DFT results

MgBe3O4 in Cm, (010) surface, 7.1 Å film; PBEsol+D3(BJ) (remark: doubtful: it includes the strain energy of another functional's geometry); specific surface energy: 1.69 J m⁻²
intermetallic TaW3 in Fm-3m, (110) surface, film thickness 4.5 Å; SevenNet-l3i5 (machine-learned potential); specific surface energy: 2.96 J m⁻²
intermetallic Pt2In3Al in Cmmm, (010) surface, film thickness 12.5 Å; GGA-PBEsol; specific surface energy: 1.28 J m⁻²
HfSnO4 (hafnium tin oxide) in Cmmm, (010) surface, film thickness 13.6 Å; GGA-PBE (remark: doubtful: it includes the strain energy of another functional's geometry); specific surface energy: 1.04 J m⁻²